DFT results

At the DFT (r2SCAN) level, Fe7PtN (I-4m2) shows a volumetric mass density of 9.31 g/cm3, a decomposition energy ΔEd (compound minus competing phases) of 37 meV atom⁻¹, a cohesive energy per atom of 4.90 eV atom⁻¹ and a N(EF) of 0.53 per eV per atom.